Computed values

Calculations on rhombohedral Zr₃Al₂C₄ [R3̄m] (wavelength: 633, thickness: 10) with DFT (PBE) yield a C* of 11, a flat-surface solar absorptance of 54 %, a T_vis (10 nm film) of 52 % and a photon-energy span of the hyperbolic band of 0.53 eV.

With DFT (PBEsol), we obtain for trigonal BaTlPb [P3m1] (wavelength: 800, thickness: 10) a C* of 5, a flat-surface solar absorptance of 48 %, a light transmittance τv of a layer of thickness 10 nm under daylight illumination of 27 %, a photon-energy span of the hyperbolic band of 0.00 eV and a 800 nm reflectivity contrast between light polarizations of 20 points.